Simulation summary

Compound & System & Functional & top filled electronic level, measured from the vacuum level on the side where the atom sits [eV] & E_LUMO − E_vac (atom side) [eV] \\
\hline
single Ca atom on freestanding 1H-MoTe₂ monolayer with an Te divacancy formed by removing the top and bottom Te atoms of one column & where it lands, in a periodic sheet of 61 atoms & r²SCAN+rVV10 & -4.39 & -3.62 \\